Computed values

- (11-20) Zr2WVC4 surface in R3m, 4.7 Å thick film: HSE12s calculated band gap E_g 0.00 eV
- PtS2 in P63mc: HSE06+D3(BJ) calculated band gap E_g 1.51 eV; vs experiment: PtS2 (P-3m1): band gap = 0.95 eV (layer-type structure)
- Ba2Rh in P42/mnm: LDA calculated band gap E_g 0.00 eV
- Cs2HfBrCl4I in I4mm: GW (G0W0 from HSE06) calculated band gap E_g 5.83 eV
- (100) CaCo2BP surface in I4mm, 7.2 Å thick film: PBEsol calculated band gap E_g 0.00 eV
- (110) Ni2AgAl3 surface in P4/mmm, 10.2 Å thick film: r2SCAN+rVV10 calculated band gap E_g 0.00 eV
- (110) SnMoO4 surface in I41md, 4.7 Å thick film: HSE06 (remark: not the ground state) calculated band gap E_g 3.78 eV
- SrAg2SeTe in P3m1, (11-20) surface, 9.0 Å film: HSE06 calculated band gap E_g 1.80 eV
- (0001) MgMn2F6 surface in R-3, 5.1 Å thick film: HSE06 calculated band gap E_g 5.43 eV
- (10-10) Zr3Co2Cu3 surface in P-62m, 17.0 Å thick film: HSE06 calculated band gap E_g 0.00 eV
- ZnCdHg2Te4 in P-42m: N12-SX calculated band gap E_g 0.73 eV
- (010) AuSnInSe3 surface in Cmcm, 13.9 Å thick film: HSE06 calculated band gap E_g 1.58 eV
- (001) BaCa2Sn surface in Cmcm, 13.5 Å thick film: HSE03+SOC calculated band gap E_g 0.00 eV
- alpha-TeVO4 in P21/c, (001) surface, 12.1 Å film: r²SCAN calculated band gap E_g 0.82 eV
- SrHN in Cmcm: HISS calculated band gap E_g 2.99 eV
- Hf2MnRh in P4/mmm: r²SCAN calculated band gap E_g 0.00 eV
- IrRu4Ni3 in P2/m: r2SCAN+rVV10 calculated band gap E_g 0.00 eV
- TlCuS in P4/nmm, free-standing 2D crystal, 1L: MVS calculated band gap E_g 1.26 eV
- (001) RbZnI3 surface in C2/m, 5.8 Å thick film: HSE06 calculated band gap E_g 4.76 eV
- (001) Cs2MgCl4 surface in I4/mmm, 8.4 Å thick film: N12-SX calculated band gap E_g 5.55 eV
- (110) WCr surface in Pm-3m, 8.5 Å thick film: r²SCAN calculated band gap E_g 0.00 eV
- Ru4Ir4Co, (100) surface slab, ca. 8 Å thick, in the ordered crystal's own setting: LDA calculated band gap E_g 0.00 eV
- SrMgZn2 in R-3m: r²SCAN calculated band gap E_g 0.00 eV
- V2TaNb2C5 in C2/m: HSE06 calculated band gap E_g 0.00 eV
- RbCo3O6 in C2/m: WC calculated band gap E_g 0.00 eV
- (10-10) Y3Ni2CuAl3 surface in P-62m, 12.1 Å thick film: vdW-DF3-opt2 calculated band gap E_g 0.00 eV
- (001) Zr6N2O surface in Pnnm, 19.5 Å thick film: HSE06 calculated band gap E_g 0.00 eV
- Al4GaN3As2 in P1: AK13 calculated band gap E_g 1.92 eV
- Cs3H2F in I4/mmm: TM calculated band gap E_g 2.53 eV
- ordered Tl2CSe2.5S0.5 in P1: HSE06 calculated band gap E_g 2.07 eV
- Ge2Si10H3, free-standing 2D crystal, F substitution at the outermost H sites: sX-LDA calculated band gap E_g 0.81 eV
- MgHfSb in Fmmm: optB88-vdW calculated band gap E_g 0.00 eV